Calculated properties

zincblende GaAs in No. 216, point defect N_i, charge 0, spin 1/2, about C2v symmetry, nucleus: As with 4 Ga at 2.47 to 2.56 Å, 3.88 Å from the atom with the most spin, mean of 2 alike | HSE06 hybrid DFT (remark: the isotropic part lacks core polarization; in a test radical the isotropic part was over 25% off the all-electron value) | smallest-magnitude principal value of the ⁷⁵As hyperfine tensor 31.6 MHz | ⁷⁵As A-tensor principal value (second largest in magnitude) 32.6 MHz | largest-magnitude principal value of the ⁷⁵As hyperfine tensor 36.5 MHz